crystal & system & theory & remark & lower-bound log₁₀ uptake-rate ratio, Cu(111)/hydroxylated Si₃N₄, at 150 °C & lower-bound log₁₀ uptake-rate ratio, Cu(111)/hydroxylated Si₃N₄, at 250 °C & upper limit of lg of the ratio of uptake rates, Cu(111) over hydroxylated Si₃N₄, at 150 °C & upper limit of lg of the ratio of uptake rates, Cu(111) over hydroxylated Si₃N₄, at 250 °C \\
\hline
bare Cu(111) versus β-Si3N4(0001) with 6.0 OH and 6.0 NH per nm² & initial uptake of HfCl4 after the inhibitor acetylacetone (enol) (100 Pa; a full layer wherever it stays), precursor at 10 Pa & transition-state theory on r2SCAN+rVV10 (no better than guessing on published processes) & this method missed its lab check on sticking probabilities; first steps on ideal surfaces, not a film's selectivity; the limits are for a further step that takes 1 s or no time; the slab has a lower form; this approach missed its lab check on selectivity; uptake on Cu(111) may be too high; uptake on hydroxylated Si3N4 may be too low & 0.0 & 0.0 & 6.8 & 6.5 \\